tetragonal GaBAs2 in P-4m2, #115, ε_[110] = -2.4%, uniaxial | LDA | strain energy Es: 3.997 meV/atom | applied uniaxial stress (σ > 0 for tension): -2.881 GPa
tetragonal NiSi3P4 in I-42m, #121, biaxially strained by -4.5% in the (001) plane | GGA-PBEsol | strain energy Es: 41.26 meV/atom | mean in-plane stress σ∥ (positive = tensile): -8.698 GPa
tetragonal B3N2P in I-4m2, #119, biaxially strained by -2% in the (100) plane | AM05 | strain energy Es: 14.17 meV/atom | mean in-plane stress σ∥ (positive = tensile): -15.11 GPa
tetragonal Al2AsSb in P-4m2, #115, biaxially strained by +2% in the (001) plane | PBEsol+SOC | strain energy Es: 5.602 meV/atom | mean in-plane stress σ∥ (positive = tensile): 1.713 GPa
zinc-blende AlP in F-43m, -2% biaxial strain in the (001) plane | r²SCAN | strain energy Es: 7.443 meV/atom | mean in-plane stress σ∥ (positive = tensile): -2.965 GPa
trigonal MgZnSSe in P3m1, #156, biaxially strained by -1% in the (0001) plane | WC | strain energy Es: 1.398 meV/atom | mean in-plane stress σ∥ (positive = tensile): -0.988 GPa
rhombohedral NaNCO in R3m, #160, biaxially strained by -1.2% in the (0001) plane | GGA-PBEsol | strain energy Es: 0.701 meV/atom | mean in-plane stress σ∥ (positive = tensile): -0.487 GPa
zinc-blende GaAs in F-43m, -1.2% uniaxial strain along [110] | GFN1-xTB (tight binding) | strain energy Es: 0.831 meV/atom | applied uniaxial stress (σ > 0 for tension): -0.950 GPa
tetragonal MgZnO2 in P4/mmm, #123, biaxially strained by +2.4% in the (110) plane | GGA-PBEsol | strain energy Es: 8.836 meV/atom | mean in-plane stress σ∥ (positive = tensile): 5.997 GPa
rhombohedral potassium niobate in R3m, #160, biaxially strained by -2.25% in the (0001) plane | GGA-PBE | strain energy Es: 12.01 meV/atom | mean in-plane stress σ∥ (positive = tensile): -6.751 GPa
trigonal InAlP2 in P3m1, #156, biaxially strained by +1.6% in the (0001) plane | MACE-MPA-0 (machine-learned potential) | strain energy Es: 6.308 meV/atom | mean in-plane stress σ∥ (positive = tensile): 2.624 GPa
alpha-lithium aluminate in R-3m, #166, +1.6% biaxial strain in (11-20), no Poisson relaxation | r²SCAN | strain energy Es: 4.286 meV/atom | mean in-plane stress σ∥ (positive = tensile): 5.854 GPa